The (0001) surface of Nb3WOs (R-3m) was studied in DFT (r2SCAN), where its γ_surf equals 3.02 J/m². TaGaAs (40-3) (C2/m) was studied in DFT (r2SCAN), where its γ_surf equals 1.19 J/m².